Calculated properties

HISS run on O vacancy with added 2 F near the interface of amorphous SiO₂ on amorphous InGaZnO₄ (model 2), in the amorphous InGaZnO₄, 1.2 Å away from interface 1 (remark: one site in one model; the defect moves or rebonds away from this site; a nearby site is lower; a lower structure may be missing; not checked against measurements) finished: E_bind(2 F) referenced to free atoms, positive for binding, at E_F = E_V of a-InGaZnO₄ = 2.72 eV, energy required to remove 2 F as free atoms, with E_F at the mid-gap of amorphous InGaZnO₄ = 6.28 eV